{"formula": "In4NAs3", "sg": "P21", "case": "neutral indium vacancy (VIn) (site 4 of 4), calculated in a cell of 32 atoms", "xc": "GGA-PBEsol", "mean outward shift of the defect site's first shell of neighbours [Å]": -0.320, "largest shift of a host atom [Å]": 0.703}
{"formula": "ScPt3Ga3", "sg": "R-3", "xc": "HSE", "density of states within about 0.4 eV of the Fermi level [states/eV per atom]": 0.224}